{"compound": "chalcopyrite copper aluminum telluride", "system": "interstitial H atom (Hᵢ)", "method": "r2SCAN+rVV10", "net cell magnetic moment change ΔM for one added H atom [μ_B]": 0.00}
{"compound": "SrAs2O6", "space_group": "P63/mcm", "method": "DFT-r2SCAN", "magnetic moment [μ_B/atom]": 0.00}
{"compound": "D019 Ir₃W (20-21) surface", "method": "DFT-r2SCAN", "γ_surf [J/m^2]": 3.19}
{"compound": "trirutile Cr₂TeO₆", "method": "DFT-HSE06", "magnetic moment [μ_B/atom]": 0.00}